First-principles data

InGaZnO₄ (amorphous, low density, 4.75 g/cm³), O atom (bonded to 2 In and 1 Ga; to 3 In and 1 Ga without the defect; 3.04 Å from the defect) at an O vacancy (charge 0; the missing O was bonded to 2 In, 1 Ga and 1 Zn; nearest metals Ga at 2.0 Å, Zn at 2.5 Å, In at 2.6 Å, In at 2.9 Å and Zn at 3.3 Å) by LAK on r2SCAN geometries (remark: such values missed their lab check; a learned potential made the glass) => quadrupole coupling C_Q of ¹⁷O 4.89 MHz